At the r2SCAN+rVV10 level, Sr2NiTiO5 (#123) shows a shear modulus of 90 GPa and a modulus of elasticity in tension of 230 GPa. According to r²SCAN, RePt2 (#194) has a shear modulus of 92 GPa and a modulus of elasticity in tension of 250 GPa.